Calculated properties

| Crystal | System | Theory | Remark | Charge state with the lowest formation energy at every Fermi level in the Si₀.₇₅Ge₀.₂₅ gap [e] |
|---|---|---|---|---|
| vacant Si site near the interface between a SiO₂ overlayer and Si₀.₇₅Ge₀.₂₅(001) constrained to the in-plane lattice of Si | 2.0 Å into the Si0.75Ge0.25 from interface 2, at a site bonded to 4 Si | HSE | one site in one model; shallow levels aren't counted; the defect moves or rebonds away from this site; includes a wider rearrangement of the stack | 0.00 |